Simulation summary

Cl-doped ZnSe (F-43m, 6.25% of Se sites substituted, 1.4×10²¹ cm⁻³), periodic array of neutral dopants, at the undoped r2SCAN lattice, no spin-orbit coupling; r²SCAN (remark: the same calculation in HSE06 missed its lab check; the sampled k-points may miss some valleys); rise of the absorption edge (undoped host with as many electrons in jellium): 1.451 eV; optical effective mass (undoped host with as many electrons in jellium): 0.407 m_e; unscreened plasma energy (undoped host with as many electrons in jellium): 2.16 eV
Ge:Be (Fd-3m, [Be] = 3.4×10²⁰ cm⁻³, 0.781% of Ge sites), periodic array of neutral dopants, at the undoped r2SCAN lattice, no spin-orbit coupling, conduction band edge taken at L; TASK on r²SCAN geometries (remark: the same calculation in HSE06 missed its lab check); rise of the absorption edge: 0.627 eV; optical effective mass of the holes: 0.270 m_e; unscreened plasma energy: 1.87 eV
heavily doped GaSb (F-43m) with 1.56% substitution of Ga by Ge ([Ge] = 2.7×10²⁰ cm⁻³), periodic array of neutral dopants, at the undoped r2SCAN+rVV10 lattice, no spin-orbit coupling; TASK on r²SCAN geometries (remark: the same calculation in HSE06 missed its lab check); rise of the absorption edge (undoped host with as many electrons in rigid bands): 0.464 eV; optical effective mass (undoped host with as many electrons in rigid bands): 0.160 m_e; unscreened plasma energy (undoped host with as many electrons in rigid bands): 1.54 eV
Mg-substituted GaAlAs₂ (P-4m2, 3.12% of Al atoms replaced, dopant density 3.4×10²⁰ cm⁻³), ordered alloy, periodic array of neutral dopants, at the undoped r2SCAN lattice, no spin-orbit coupling; r²SCAN (remark: the same calculation in HSE06 missed its lab check); rise of the absorption edge: 0.130 eV; optical effective mass of the holes: 0.496 m_e; unscreened plasma energy: 0.975 eV
heavily doped CdTe (F-43m) with 3.12% substitution of Te by I ([I] = 4.5×10²⁰ cm⁻³), periodic array of neutral dopants, at the undoped r2SCAN+rVV10 lattice, no spin-orbit coupling; LAK on r²SCAN geometries (remark: the same calculation in HSE06 missed its lab check); rise of the absorption edge (undoped host with as many electrons in rigid bands): 1.079 eV; optical effective mass (undoped host with as many electrons in rigid bands): 0.356 m_e; unscreened plasma energy (undoped host with as many electrons in rigid bands): 1.32 eV
heavily doped ZnTe (F-43m) with 3.12% substitution of Te by As ([As] = 5.6×10²⁰ cm⁻³), periodic array of neutral dopants, at the undoped r2SCAN+rVV10 lattice, no spin-orbit coupling; TASK on r²SCAN geometries (remark: the same calculation in HSE06 missed its lab check); rise of the absorption edge: 0.203 eV; optical effective mass of the holes: 0.526 m_e; unscreened plasma energy: 1.21 eV
heavily doped InAs (F-43m) with 3.12% substitution of In by Hg ([Hg] = 5.6×10²⁰ cm⁻³), periodic array of neutral dopants, at the undoped r2SCAN+rVV10 lattice, no spin-orbit coupling; LAK on r²SCAN geometries (remark: the same calculation in HSE06 missed its lab check); rise of the absorption edge: 0.252 eV; optical effective mass of the holes: 0.491 m_e; unscreened plasma energy: 1.25 eV
Zn2SnO4 (P4122) with Si on 6.25% of the Zn sites (1.5×10²¹ cm⁻³), periodic array of neutral dopants, site beside 4 O, at the undoped r2SCAN lattice, site symmetry 2, no spin-orbit coupling; LAK on r²SCAN geometries (remark: the same calculation in HSE06 missed its lab check; another form is close in energy, and other methods may prefer it); rise of the absorption edge (undoped host with as many electrons in rigid bands): 1.902 eV; optical effective mass (undoped host with as many electrons in rigid bands): 0.575 m_e; unscreened plasma energy (undoped host with as many electrons in rigid bands): 2.72 eV
Zn₂SnO₄ (P₄₁₂₂) doped with 1.5×10^21 cm^-3 Ga on Zn sites (6.25% substitution), periodic array of neutral dopants, site beside 6 O, at the undoped r2SCAN lattice, site symmetry 2, no spin-orbit coupling; LAK on r²SCAN geometries (remark: the same calculation in HSE06 missed its lab check; another form is close in energy, and other methods may prefer it); rise of the absorption edge (undoped host with as many electrons in rigid bands): 1.357 eV; optical effective mass (undoped host with as many electrons in rigid bands): 0.466 m_e; unscreened plasma energy (undoped host with as many electrons in rigid bands): 2.14 eV
Ge:Zn (Fd-3m, [Zn] = 6.8×10²⁰ cm⁻³, 1.56% of Ge sites), periodic array of neutral dopants, at the undoped r2SCAN lattice, no spin-orbit coupling, conduction band edge taken at L; r²SCAN (remark: the same calculation in HSE06 missed its lab check; the Fermi level is uncertain); rise of the absorption edge: 0.800 eV
Li-doped ZnSe (F-43m, 6.25% of Zn sites substituted, 1.4×10²¹ cm⁻³), periodic array of neutral dopants, at the undoped r2SCAN lattice, no spin-orbit coupling; LAK on r²SCAN geometries (remark: the same calculation in HSE06 missed its lab check); rise of the absorption edge (undoped host with as many holes in rigid bands): 0.414 eV; optical effective mass (undoped host with as many holes in rigid bands): 0.741 m_e; unscreened plasma energy (undoped host with as many holes in rigid bands): 1.60 eV
MgZnO2 (Pmc21) with Si on 12.5% of the Mg sites (2.6×10²¹ cm⁻³), ordered alloy, periodic array of neutral dopants, at the undoped r2SCAN lattice, no spin-orbit coupling; LAK on r²SCAN geometries (remark: the same calculation in HSE06 missed its lab check); rise of the absorption edge (undoped host with as many electrons in rigid bands): 2.204 eV; optical effective mass (undoped host with as many electrons in rigid bands): 0.742 m_e; unscreened plasma energy (undoped host with as many electrons in rigid bands): 3.14 eV
heavily doped InSb (F-43m) with 6.25% substitution of In by Zn ([Zn] = 9.0×10²⁰ cm⁻³), periodic array of neutral dopants, at the undoped r2SCAN+rVV10 lattice, no spin-orbit coupling; r²SCAN (remark: the same calculation in HSE06 missed its lab check); rise of the absorption edge: 0.613 eV; optical effective mass of the holes: 0.402 m_e; unscreened plasma energy: 1.76 eV
cubic ZnS (F-43m) with Al on 3.12% of the Zn sites (8.0×10²⁰ cm⁻³), periodic array of neutral dopants, at the undoped r2SCAN lattice, no spin-orbit coupling; r²SCAN (remark: the same calculation in HSE06 missed its lab check; the sampled k-points may miss some valleys); rise of the absorption edge (undoped host with as many electrons in jellium): 1.101 eV; optical effective mass (undoped host with as many electrons in jellium): 0.454 m_e; unscreened plasma energy (undoped host with as many electrons in jellium): 1.56 eV
In:CdSe in the wurtzite (P6₃mc) structure at [In] = 2.4×10²⁰ cm⁻³, i.e. 1.39% of the Cd sites, periodic array of neutral dopants, at the undoped r2SCAN+rVV10 lattice, no spin-orbit coupling; r²SCAN (remark: the same calculation in HSE06 missed its lab check); rise of the absorption edge (undoped host with as many electrons in rigid bands): 0.905 eV; optical effective mass (undoped host with as many electrons in rigid bands): 0.260 m_e; unscreened plasma energy (undoped host with as many electrons in rigid bands): 1.14 eV
Ca-doped GaAs (F-43m, 6.25% of Ga sites substituted, 1.4×10²¹ cm⁻³), periodic array of neutral dopants, at the undoped r2SCAN lattice, no spin-orbit coupling; r²SCAN (remark: the same calculation in HSE06 missed its lab check); rise of the absorption edge (undoped host with as many holes in rigid bands): 0.641 eV; optical effective mass (undoped host with as many holes in rigid bands): 0.435 m_e; unscreened plasma energy (undoped host with as many holes in rigid bands): 2.09 eV
CdTe (F-43m) with P on 3.12% of the Te sites (4.5×10²⁰ cm⁻³), periodic array of neutral dopants, at the undoped r2SCAN+rVV10 lattice, no spin-orbit coupling; TASK on r²SCAN geometries (remark: the same calculation in HSE06 missed its lab check); rise of the absorption edge (undoped host with as many holes in rigid bands): 0.241 eV; optical effective mass (undoped host with as many holes in rigid bands): 0.619 m_e; unscreened plasma energy (undoped host with as many holes in rigid bands): 1.00 eV
Cd-substituted GaAlAs₂ (P-4m2, 3.12% of Ga atoms replaced, dopant density 3.4×10²⁰ cm⁻³), ordered alloy, periodic array of neutral dopants, at the undoped r2SCAN lattice, no spin-orbit coupling; r²SCAN (remark: the same calculation in HSE06 missed its lab check); rise of the absorption edge: 0.120 eV; optical effective mass of the holes: 0.513 m_e; unscreened plasma energy: 0.959 eV
Zn₂SnO₄ (P₄₁₂₂) doped with 3.1×10^21 cm^-3 W on Zn sites (12.5% substitution), periodic array of neutral dopants, site beside 6 O, at the undoped r2SCAN lattice, site symmetry 2, no spin-orbit coupling; LAK on r²SCAN geometries (remark: the same calculation in HSE06 missed its lab check); rise of the absorption edge (undoped host with as many electrons in rigid bands): 1.902 eV; optical effective mass (undoped host with as many electrons in rigid bands): 0.575 m_e; unscreened plasma energy (undoped host with as many electrons in rigid bands): 2.72 eV
heavily doped CdTe (F-43m) with 3.12% substitution of Cd by Cu ([Cu] = 4.5×10²⁰ cm⁻³), periodic array of neutral dopants, at the undoped r2SCAN+rVV10 lattice, no spin-orbit coupling; LAK on r²SCAN geometries (remark: the same calculation in HSE06 missed its lab check); rise of the absorption edge (undoped host with as many holes in rigid bands): 0.250 eV; optical effective mass (undoped host with as many holes in rigid bands): 0.619 m_e; unscreened plasma energy (undoped host with as many holes in rigid bands): 1.00 eV
Hg-doped InP (F-43m, 6.25% of In sites substituted, 1.2×10²¹ cm⁻³), periodic array of neutral dopants, at the undoped r2SCAN+rVV10 lattice, no spin-orbit coupling; LAK on r²SCAN geometries (remark: the same calculation in HSE06 missed its lab check); rise of the absorption edge: 0.270 eV; optical effective mass of the holes: 0.572 m_e; unscreened plasma energy: 1.72 eV